1. Al₆NiTi (C2): r2SCAN meta-GGA density 3.777 g/cc, nearest-neighbor distance averaged over all atoms 2.676 angstrom, lattice parameter a 8.828 angstrom, unit-cell parameter b 11.62 angstrom, unit-cell parameter c 7.653 angstrom, angle between the a and c axes of the conventional cell 115.5 deg
2. Mo₄CrNb (Cmmm): r2SCAN meta-GGA density 9.558 g/cc, nearest-neighbor distance averaged over all atoms 2.708 angstrom, lattice parameter a 4.421 angstrom, unit-cell parameter b 9.391 angstrom, unit-cell parameter c 4.424 angstrom, average of the 8 shortest interatomic distances from the Cr site 2.709 angstrom